First-principles data

SrZnSe2 (space group P-4m2); r2SCAN+rVV10; closest approach in energy of the next band to the lowest conduction band in the vicinity of the CBM 1.19 eV; effective electron mass m_n* in the direction of lowest mass 0.20 m0; largest principal value of the conduction-band effective mass tensor 0.24 m0; magnitude of the exchange splitting of the conduction band edge 0.00 eV; energy of the next band above the CBM at the same k-point, relative to the CBM 1.24 eV; minimum splitting between the top two valence bands near the VBM 0.00 eV